Simulation summary

Q: What does DFT-HSE06 give for N substituting for O (site 1 of 3) in AlHfNbO6 (P42nm) (4.17% N)?
A: The lattice parameter a is 4.661 angstrom, the c is 9.135 angstrom, the doped-site bond distance d_avg, averaged over the 3 nearest neighbours is 2.074 angstrom and the change in cell volume per atom is 0.426 %.

Q: What does r²SCAN+D3(BJ) give for Mo_Ti in TiS3 (P21/m, no. 11) (1 of 8 replaced)?
A: The lattice parameter a is 4.963 angstrom, the unit cell dimension b is 3.366 angstrom, the c is 8.849 angstrom, the doped-site bond distance d_avg, averaged over the 8 nearest neighbours is 2.503 angstrom and the change in cell volume per atom is -0.419 %.

Task: estimate the DFT-PBEsol result for Nb_Pt in L12 Fe3Pt (Pm-3m, no. 221) (1 of 8 replaced).
Answer: lattice parameter a 3.669 angstrom, doped-site bond distance d_avg, averaged over the 12 nearest neighbours 2.605 angstrom and change in cell volume per atom -0.388 %

Task: estimate the DFT-r2SCAN result for La2Ni3PtGe4 (C222).
Answer: lattice parameter a 5.965 angstrom, unit cell dimension b 5.974 angstrom and c 9.876 angstrom

Task: estimate the DFT-r2SCAN result for Ge substituting for In (site 3 of 4) in In3N2P (R3) (1 in 12).
Answer: lattice parameter a 6.481 angstrom, c 18.03 angstrom, doped-site bond distance d_avg, averaged over the 4 nearest neighbours 1.973 angstrom and change in cell volume per atom -2.044 %

Measurements on Cu2CdSiTe4 (I-42m) find a = 6.12, c = 11.79 Å (tetragonal).
Q: What does DFT-r2SCAN give for stannite Cu2CdSiTe4?
A: The lattice parameter a is 6.175 angstrom and the c is 11.77 angstrom.

Task: estimate the DFT-PBEsol result for Sn3Sb4 (C2/m, no. 12).
Answer: lattice parameter a 7.499 angstrom, unit cell dimension b 4.312 angstrom and c 25.02 angstrom

Experiment gives PrCoGe (P4/nmm) a = 4.181, c = 6.842 Å (PbFCl type).
Task: estimate the DFT-PBEsol result for PrCoGe (P4/nmm, no. 129).
Answer: lattice parameter a 4.040 angstrom and c 6.718 angstrom